First-principles data

At the r2SCAN on r2SCAN+rVV10 geometries level, a C atom (in CH4O2S, which has no bond to the surface; bonded to 3 H and S) of reacted MeSO3H (split into CH4O2S (with no bond to the surface) and O (on Si)) on Si(100)-(2×1), with one OH and one H on each dimer, and every OH on the same side of the row (coverage 0.85 per nm²) (remark: other products may be lower) shows a Q<sub>Bader</sub> of C (ground state) of -0.11 e, a Bader charge of C with the core hole (hole charge included) of -1.15 e and a change in adsorbate Bader electron population from the ground state to the core-hole state (overestimates electron transfer) of 0.10. At the r2SCAN on r2SCAN+rVV10 geometries level, a C atom (in C4H12N2Sn; bonded to 3 H and N; C-N 1.46 Å; one of 3 alike) of the adsorbed product of the step O-Sn(NMe2)3* + H → O-Sn(NMe2)2* + HNMe2 (earlier: Sn(NMe2)4 binds at O-H and loses NMe2 as HNMe2) on α-cristobalite SiO2(101) with 4.9 single silanols per nm² (coverage 0.61 per nm²) (remark: the product may have lower forms) shows a Q<sub>Bader</sub> of C (ground state) of 0.34 e, a Bader charge of C with the core hole (hole charge included) of -0.78 e, a change in adsorbate Bader electron population from the ground state to the core-hole state (overestimates electron transfer) of 0.09 and an initial-state C 1s CLS range over like atoms (max − min) of 0.21 eV. At the r2SCAN on r2SCAN+rVV10 geometries level, a C atom (in CH3; bonded to 3 H, and to Si of the surface) of reacted Pt(MeCp)Me3 (split into C8H13Pt (on Si) and CH3 (on Si)) on bare NiSi (010) substrate (Pnma axes, b < a, c) (surface coverage 0.89 nm⁻²) (remark: the thin slab distorts; the surface is metastable, as it has a lower form; other products may be lower) shows a Q<sub>Bader</sub> of C (ground state) of -0.74 e, a Bader charge of C with the core hole (hole charge included) of -1.41 e and a change in adsorbate Bader electron population from the ground state to the core-hole state (overestimates electron transfer) of 0.47. At the r2SCAN on r2SCAN+rVV10 geometries level, a C atom (bonded to H and 2 C; one of 4 alike) of intact adsorbed CoCp2 on bare C54-TiSi2(001) (coverage 0.64 per nm²) (remark: the thin slab distorts; the surface is metastable, as it has a lower form; partly dissociated, with a bond stretched by over 18%; a charge-transfer final state, so the main line may lie higher) shows a Bader charge of C with the core hole (hole charge included) of -1.24 e and a change in adsorbate Bader electron population from the ground state to the core-hole state (overestimates electron transfer) of 0.72. According to r2SCAN on r2SCAN+rVV10 geometries, a C atom (bonded to 2 F and C, and to Ir of the surface) of intact adsorbed hexafluorobutadiene on (2×2)-O_fcc/Ir(111) at θ_O = 0.25 (surface coverage 0.98 nm⁻²) (remark: at best metastable, as a reacted form is lower; a bond of the surface opens) has a Q<sub>Bader</sub> of C (ground state) of 1.17 e, a Bader charge of C with the core hole (hole charge included) of 0.33 e and a change in adsorbate Bader electron population from the ground state to the core-hole state (overestimates electron transfer) of 0.87. At the r2SCAN on r2SCAN+rVV10 geometries level, a C atom (bonded to 3 H and O) of intact adsorbed SiMe3(OMe) on clean (110) surface of NiAl (surface coverage 1.08 nm⁻²) shows a Q<sub>Bader</sub> of C (ground state) of 0.37 e. At the r2SCAN on r2SCAN+rVV10 geometries level, a C atom (bonded to 3 H and Ga, and to Al of the surface) of intact adsorbed GaMe3 on bare AlN(10-10) (coverage 1.08 per nm²) (remark: partly dissociated, with a bond stretched by over 18%; at best metastable, as a reacted form is lower) shows a Q<sub>Bader</sub> of C (ground state) of -0.74 e, a Bader charge of C with the core hole (hole charge included) of -1.38 e and a change in adsorbate Bader electron population from the ground state to the core-hole state (overestimates electron transfer) of 0.18. According to r2SCAN on r2SCAN+rVV10 geometries, a C atom (in C5H15N2Si; bonded to 3 H and Si) of reacted SiMe2(NMe2)2 (split into C5H15N2Si (on Mo) and CH3 (on Mo)) on clean Mo(110) (surface coverage 0.89 nm⁻²) (remark: other products may be lower) has a Q<sub>Bader</sub> of C (ground state) of -0.66 e, a Bader charge of C with the core hole (hole charge included) of -1.39 e and a change in adsorbate Bader electron population from the ground state to the core-hole state (overestimates electron transfer) of 0.58. According to r2SCAN on r2SCAN+rVV10 geometries, a C atom (bonded to 3 H and C; C-C 1.53 Å) of intact adsorbed AlEt3 on amorphous Al<sub>2</sub>O<sub>3</sub> with 7.2 F atoms/nm² (surface coverage 0.90 nm⁻²) (remark: one small patch, and a learned potential made the glass; the surface is metastable, as it has a lower form; partly dissociated, with a bond stretched by over 18%; a bond of the surface opens) has a Q<sub>Bader</sub> of C (ground state) of 0.00 e, a Bader charge of C with the core hole (hole charge included) of -1.10 e and a change in adsorbate Bader electron population from the ground state to the core-hole state (overestimates electron transfer) of 0.08. According to r2SCAN on r2SCAN+rVV10 geometries, a C atom (bonded to O and 2 C, and to Ru of the surface; C-O 1.39 Å, C-C 1.47 to 1.52 Å, C-surface Ru 2.19 Å) of intact adsorbed hexafluoroacetylacetone (enol) on bare Ru(0001) (coverage 0.99 per nm²) has a Q<sub>Bader</sub> of C (ground state) of 0.52 e, a Bader charge of C with the core hole (hole charge included) of -0.49 e and a change in adsorbate Bader electron population from the ground state to the core-hole state (overestimates electron transfer) of 0.84. At the r²SCAN level, a C–vacancy defect pair (C<sub>Si</sub>–V<sub>N</sub>) in β-trisilicon tetranitride (charge +3, on the N site with 3 Si at 1.73 Å, atom: C with 3 N at 1.38 to 1.40 Å, part of the defect) shows a QTAIM atomic charge of C in the ground state of 1.56 e. According to r2SCAN on r2SCAN+rVV10 geometries, a C atom (in C5HF6O2; bonded to H and 2 C) of reacted hexafluoroacetylacetone (enol) (split into C5HF6O2 (on Zr) and H (on O)) on bare m-ZrO<sub>2</sub>(-111) surface (surface coverage 0.75 nm⁻²) (remark: other products may be lower) has a Q<sub>Bader</sub> of C (ground state) of -0.01 e, a Bader charge of C with the core hole (hole charge included) of -1.24 e and a change in adsorbate Bader electron population from the ground state to the core-hole state (overestimates electron transfer) of 0.16. At the r2SCAN on r2SCAN+rVV10 geometries level, a C atom (in C7H9Ru; bonded to H, 2 C and Ru; one of 4 alike) of the adsorbed product of the step O-H* + Ru(EtCp)2 → O-Ru(EtCp)* + EtCpH on hydroxylated monoclinic HfO2(-111), with 2.3 terminal OH and 2.3 bridging OH per nm² (coverage 0.76 per nm²) (remark: the product may have lower forms) shows a Q<sub>Bader</sub> of C (ground state) of -0.12 e, a Bader charge of C with the core hole (hole charge included) of -1.20 e, a change in adsorbate Bader electron population from the ground state to the core-hole state (overestimates electron transfer) of 0.28 and an initial-state C 1s CLS range over like atoms (max − min) of 0.19 eV. According to r2SCAN on r2SCAN+rVV10 geometries, a C atom (in C5O5W; bonded to O and W, and to 3 W of the surface; C-O 1.38 Å, C-W 2.25 Å, C-surface W 2.09 to 2.27 Å) of reacted W(CO)6 (split into C5O5W (on W) and CO (on W)) on clean W(110) (surface coverage 0.88 nm⁻²) (remark: other products may be lower) has a Q<sub>Bader</sub> of C (ground state) of -0.38 e, a Bader charge of C with the core hole (hole charge included) of -0.83 e and a change in adsorbate Bader electron population from the ground state to the core-hole state (overestimates electron transfer) of 1.05. According to r2SCAN on r2SCAN+rVV10 geometries, a C atom (in CO; bonded to O, and to 3 Rh of the surface) of reacted Co(CO)3(NO) (split into C2CoNO3 (on Rh) and CO (on Rh)) on bare Rh(111) (coverage 1.01 per nm²) (remark: other products may be lower) has a Q<sub>Bader</sub> of C (ground state) of 0.77 e, a Bader charge of C with the core hole (hole charge included) of 0.07 e and a change in adsorbate Bader electron population from the ground state to the core-hole state (overestimates electron transfer) of 1.16. At the r2SCAN on r2SCAN+rVV10 geometries level, a C atom (bonded to O and Mo; one of 5 alike) of intact adsorbed Mo(CO)6 on adsorbate-free (111) surface of CoSi<sub>2</sub> with Si/Co/Si as its top three atomic layers (surface coverage 0.91 nm⁻²) (remark: at best metastable, as a reacted form is lower) shows a Q<sub>Bader</sub> of C (ground state) of 0.84 e, a Bader charge of C with the core hole (hole charge included) of 0.20 e, a change in adsorbate Bader electron population from the ground state to the core-hole state (overestimates electron transfer) of 0.96 and an initial-state C 1s CLS range over like atoms (max − min) of 0.30 eV. According to r2SCAN on r2SCAN+rVV10 geometries, a C atom (in CH3Al; bonded to 3 H and Al) of the adsorbed product of the step AlMe2* → AlMe* + Me* (earlier: AlMe3 monomer dissociates at its bond to Me) on bare amorphous InGaZnO4 (coverage 0.86 per nm²) (remark: one small patch, and a learned potential made the glass; the product may have lower forms) has a Q<sub>Bader</sub> of C (ground state) of -0.79 e, a Bader charge of C with the core hole (hole charge included) of -1.42 e and a change in adsorbate Bader electron population from the ground state to the core-hole state (overestimates electron transfer) of 0.16. According to r2SCAN on r2SCAN+rVV10 geometries, a C atom (in C7H10Pt; bonded to 3 H and C) of reacted Pt(MeCp)Me3 (split into C7H10Pt (on Co) and 2 × CH3 (on Co)) on clean Co(0001) (surface coverage 1.19 nm⁻²) (remark: other products may be lower) has a Q<sub>Bader</sub> of C (ground state) of 0.05 e. According to r2SCAN on r2SCAN+rVV10 geometries, a C atom (bonded to 3 H and Si; one of 4 alike) of gaseous tetramethylsilane (SiMe4) (in the isolated-molecule limit) has a Q<sub>Bader</sub> of C (ground state) of -0.63 e and a Bader charge of C with the core hole (hole charge included) of -1.37 e. At the r2SCAN on r2SCAN+rVV10 geometries level, a C atom (bonded to 2 F and C, and to Ti of the surface; one of 2 alike) of intact adsorbed hexafluorobutadiene on clean (100) surface of TiN (surface coverage 0.86 nm⁻²) (remark: partly dissociated, with a bond stretched by over 18%; at best metastable, as a reacted form is lower) shows a Q<sub>Bader</sub> of C (ground state) of 0.65 e, a Bader charge of C with the core hole (hole charge included) of -0.04 e and a change in adsorbate Bader electron population from the ground state to the core-hole state (overestimates electron transfer) of 0.90. According to r²SCAN, an interstitial O atom in 4H-carborundum [P6<sub>3</sub>mc, hexagonal] (4H polytype, charge 0, on the C site with 4 Si at 1.88 to 1.90 Å, atom: C with 1 O at 1.41 Å and 3 Si at 1.84 to 1.87 Å, 1.4 Å from the defect) has a QTAIM atomic charge of C in the ground state of -1.50 e and a shift in the QTAIM atomic charge of C from its value in the defect-free crystal of 1.23 e. At the r2SCAN on r2SCAN+rVV10 geometries level, a C atom (in C5H5; bonded to H and 2 C, and to Cu of the surface; one of 4 alike) of the adsorbed product of the step RuCp2 → Ru(C5H5)* + C5H5* on clean Cu(111) (surface coverage 1.14 nm⁻²) (remark: the product may have lower forms) shows a Q<sub>Bader</sub> of C (ground state) of -0.16 e, a Bader charge of C with the core hole (hole charge included) of -1.27 e, a change in adsorbate Bader electron population from the ground state to the core-hole state (overestimates electron transfer) of 0.73 and an initial-state C 1s CLS range over like atoms (max − min) of 0.19 eV. According to r2SCAN on r2SCAN+rVV10 geometries, a C atom (in CH3O; bonded to 3 H and O) of reacted MeOH (split into CH3O (on Ga) and H (on N)) on clean (10-10) surface of GaN (surface coverage 1.01 nm⁻²) (remark: other products may be lower) has a Q<sub>Bader</sub> of C (ground state) of 0.55 e, a Bader charge of C with the core hole (hole charge included) of -0.57 e and a change in adsorbate Bader electron population from the ground state to the core-hole state (overestimates electron transfer) of 0.16.